Calculated properties

crystal & symmetry & system & theory & remark & result \\
\hline
CaSc4Zn5(110) slab & P4/mmm, no. 123 & 9.5 Å film & BEEF-vdW & - & D(E) averaged from about 0.2 eV below to about 0.2 eV above EF 1.017 states/eV per atom \\
Nb2MoGa2(101) slab & P4/mbm, no. 127 & 9.3 Å film & HSE & - & D(E) averaged from about 0.2 eV below to about 0.2 eV above EF 0.468 states/eV per atom \\
SrLaCu2Sb2(11-20) slab & P-3m1, no. 164 & 8.8 Å film & SG4 & - & D(E) averaged from about 0.2 eV below to about 0.2 eV above EF 0.369 states/eV per atom \\
TiMo3(110) slab & Fm-3m, no. 225 & 11.0 Å film & GGA-PBEsol & doubtful & D(E) averaged from about 0.2 eV below to about 0.2 eV above EF 0.872 states/eV per atom \\
PtNi3(10-10) slab & R-3m, no. 166 & 4.5 Å film & r2SCAN+rVV10 & - & D(E) averaged from about 0.2 eV below to about 0.2 eV above EF 0.869 states/eV per atom; spin polarization P close to the Fermi level -60.70 %; maximum atom-resolved spin moment 1.123 μ_B \\
MoPt(101) slab & P4/mmm, no. 123 & 6.8 Å film & LDA & - & D(E) averaged from about 0.2 eV below to about 0.2 eV above EF 1.163 states/eV per atom \\
Cu3Au-type NbIr3 & - & - & r2SCAN+SOC & - & D(E) averaged from about 0.2 eV below to about 0.2 eV above EF 0.355 states/eV per atom; avg. Fermi velocity vF 6.114 10⁵ m/s \\
Ni3In4(110) slab & C2/m, no. 12 & 7.8 Å film & GGA-PBEsol & doubtful & D(E) averaged from about 0.2 eV below to about 0.2 eV above EF 0.718 states/eV per atom \\